Zr4Ag3AuZn4 (space group Imm2); SevenNet-0 (machine-learned potential); V/N 18.5 Å³/atom
ScTe (space group P4/nmm); OFR2; electronic density of states near the Fermi level (within about 0.2 eV) 0.629 states/eV per atom; mean magnitude of the group velocity on the Fermi surface 3.982 10⁵ m/s
LaCo2Al (space group #166), in the unit cell of LaPd2Al; HSE06 (remark: without LO-TO splitting); highest-frequency Γ mode without LO–TO splitting 294 1/cm
Mg5S3SeTe (space group Imm2); r²SCAN; formation energy per atom -1.47 eV atom⁻¹